Task: estimate the hybrid DFT (HSE06) result for CuGdMg2 in I4/mmm, tetragonal.
Answer: net moment 0.00 μB/atom

Task: estimate the HSE06+D3 result for MgAl2SnO6 in P-3m1.
Answer: bulk modulus 83 GPa